| crystal | system | functional | remark | result |
|---|---|---|---|---|
| non-crystalline HfSiO<sub>4</sub> | one N2 molecule, TS geometry at one supercell's bottleneck, centred 1.55 Å from the nearest atom of the empty host, with a closest N–O contact of 2.42 Å | r2SCAN+rVV10 | a learned potential made the glass; bonds of the glass change; what the saddle joins is unconfirmed; the top is approximate, as no saddle converged | harmonic wavenumber of the guest with the glass held still (highest mode) 2460 cm-1; harmonic wavenumber of the guest with the glass held still (2nd highest mode) 340 cm-1; harmonic wavenumber of the guest with the glass held still (3rd highest mode) 260 cm-1; harmonic wavenumber of the guest with the glass held still (4th highest mode) 150 cm-1; harmonic wavenumber of the guest with the glass held still (5th highest mode) 70 cm-1 |
| densified amorphous SiO2 | one He atom, at one cell's lowest site, centred 2.76 Å from the nearest atom of the undisturbed glass, closest contact He to O 2.78 Å, at rest | r2SCAN+rVV10 | the glass is a bond-switching model | harmonic wavenumber of the guest with the glass held still (highest mode) 170 cm-1; harmonic wavenumber of the guest with the glass held still (2nd highest mode) 130 cm-1; harmonic wavenumber of the guest with the glass held still (3rd highest mode) 100 cm-1 |
| amorphous carbon-doped silicon oxide (SiCOH) with a methyl/Si molar ratio of two thirds (represented by Si<sub>27</sub>C<sub>18</sub>O<sub>45</sub>H<sub>54</sub>) | one H2O molecule, at rest in the lowest-energy site of one cell, centered 2.92 Å from the nearest atom of the pristine glass, shortest contact H–O 2.07 Å | r2SCAN+rVV10 | the glass is a bond-switching model | harmonic wavenumber of the guest with the glass held still (highest mode) 3800 cm-1; harmonic wavenumber of the guest with the glass held still (2nd highest mode) 3700 cm-1; harmonic wavenumber of the guest with the glass held still (3rd highest mode) 1590 cm-1; harmonic wavenumber of the guest with the glass held still (4th highest mode) 460 cm-1; harmonic wavenumber of the guest with the glass held still (5th highest mode) 400 cm-1; harmonic wavenumber of the guest with the glass held still (6th highest mode) 320 cm-1 |
| amorphous Si4O5N2 | one NO molecule, at one cell's bottleneck, in a ring of 6 Si, 1 N and 5 O atoms, centred 1.97 Å from the nearest atom of the undisturbed glass, closest contact N to O 2.33 Å, at the transition state | r2SCAN+rVV10 | a learned potential made the glass; the search can miss sites where the gas takes an electron or reacts | harmonic wavenumber of the guest with the glass held still (highest mode) 1890 cm-1; harmonic wavenumber of the guest with the glass held still (2nd highest mode) 370 cm-1; harmonic wavenumber of the guest with the glass held still (3rd highest mode) 300 cm-1; harmonic wavenumber of the guest with the glass held still (4th highest mode) 270 cm-1; harmonic wavenumber of the guest with the glass held still (5th highest mode) 190 cm-1 |
| low-k organosilicate glass (SiCOH) with a 1:3 CH3:Si ratio (Si<sub>30</sub>C<sub>10</sub>O<sub>55</sub>H<sub>30</sub> supercell) | one H2O molecule, at rest in the lowest-energy site of one cell, centered 2.31 Å from the nearest atom of the pristine glass, shortest contact H–O 1.99 Å | r2SCAN+rVV10 | the glass is a bond-switching model | harmonic wavenumber of the guest with the glass held still (highest mode) 3830 cm-1; harmonic wavenumber of the guest with the glass held still (2nd highest mode) 3680 cm-1; harmonic wavenumber of the guest with the glass held still (3rd highest mode) 1630 cm-1; harmonic wavenumber of the guest with the glass held still (4th highest mode) 510 cm-1; harmonic wavenumber of the guest with the glass held still (5th highest mode) 310 cm-1; harmonic wavenumber of the guest with the glass held still (6th highest mode) 240 cm-1 |
| fluorinated silicate glass (SiOF) containing 7 at.% F (Si<sub>36</sub>F<sub>8</sub>O<sub>68</sub> cell) | one Kr atom, TS, bottleneck of a single cell, ring of 11 Si + 11 O, center 1.65 Å from nearest unperturbed host atom, min. contact Kr–F 2.71 Å | r2SCAN+rVV10 | the glass is a bond-switching model | harmonic wavenumber of the guest with the glass held still (highest mode) 170 cm-1; harmonic wavenumber of the guest with the glass held still (2nd highest mode) 100 cm-1 |
| a-SiC:H (42 at.% H, Si<sub>40</sub>C<sub>44</sub>H<sub>60</sub>) | one HF molecule, at one cell's bottleneck, in a ring of 12 Si and 12 C atoms, centred 1.52 Å from the nearest atom of the undisturbed glass, closest contact H to H 1.15 Å, at the transition state | r2SCAN+rVV10 | the glass is a bond-switching model | harmonic wavenumber of the guest with the glass held still (highest mode) 3010 cm-1; harmonic wavenumber of the guest with the glass held still (2nd highest mode) 770 cm-1; harmonic wavenumber of the guest with the glass held still (3rd highest mode) 640 cm-1; harmonic wavenumber of the guest with the glass held still (4th highest mode) 390 cm-1; harmonic wavenumber of the guest with the glass held still (5th highest mode) 230 cm-1 |
| amorphous hydrogenated carbon (a-C:H) containing 36 at.% hydrogen (C<sub>96</sub>H<sub>54</sub> model) | one NO molecule, at the barrier top, within the 26-membered carbon ring at a single cell's bottleneck, centred 1.38 Å from the nearest atom of the undeformed glass, tightest contact 1.56 Å from N to H | r2SCAN+rVV10 | the glass is a bond-switching model; the search can miss sites where the gas takes an electron or reacts; the barrier is only a lower bound for its path | harmonic wavenumber of the guest with the glass held still (highest mode) 1780 cm-1; harmonic wavenumber of the guest with the glass held still (2nd highest mode) 450 cm-1; harmonic wavenumber of the guest with the glass held still (3rd highest mode) 330 cm-1; harmonic wavenumber of the guest with the glass held still (4th highest mode) 230 cm-1; harmonic wavenumber of the guest with the glass held still (5th highest mode) 210 cm-1 |